compound; case; method; remark; Et − Ev (+1/0), a-InGaZn₄O₇ [eV]
C on O's site near the interface of amorphous Al2O3 on amorphous InGaZn4O7; 0.3 Å into the amorphous Al2O3 from interface 1; HSE06; "one site in one model; a metastable level; this method missed its lab check"; 2.11